First-principles data

Within r²SCAN+rVV10, Zr8In [Cmcm, orthorhombic] is found to have a shear modulus of 39 GPa and a Young's modulus of 102 GPa.
Within the study of adsorption in HSE06 (starting from r²SCAN+rVV10's structures), the (103) surface of AgZn2BO4 [I-42m, tetragonal] is found to have an adsorption energy of CO by HSE06 of -1.24 eV.
The (111) surface of AuCu3-type MgPd3 (sites: 1) was studied in RPA, on RPBE's structures, where its adsorption energy of O in the RPA equals 0.64 eV.
Within r2SCAN meta-GGA, MgAl2GeN4 [I-42m, tetragonal] is found to have a density of 3.89 g/cm³, an energy above competing phases of 38 meV/atom and a cohesive energy of 5.14 eV/atom.